Calculations on Pb on Mg's site in MgZn7Se8 in F-43m (an ordered alloy, in the growth that favours it most, with chemical potentials relative to the elements of 0 eV for Pb and -1.6 eV for Mg) with r2SCAN with HSE06 band edges (remark: not checked against measurements) yield a defect formation energy at the valence band maximum (q = +2) of -0.14 eV, a defect formation energy at the valence band maximum (q = +1) of 0.39 eV, a defect formation energy at the valence band maximum (q = 0) of 1.55 eV and a defect formation energy at mid-gap of 1.55 eV.

Calculations on a Sc$_\text{B}$ center in Al$_7$BN$_8$ in Cm, No. 8 (ordered alloy, at the chemical-potential limit that minimizes the defect formation energy, μ_Sc = -1.98 eV and μ_B = -0.37 eV referenced to the elements) with r2SCAN with HSE06 band edges (remark: the host itself is unstable; the chemical potentials are unsure; not converged with the cell's size; not checked against measurements) yield a defect formation energy at the valence band maximum (q = 0) of -1.55 eV and a defect formation energy at mid-gap of -1.55 eV.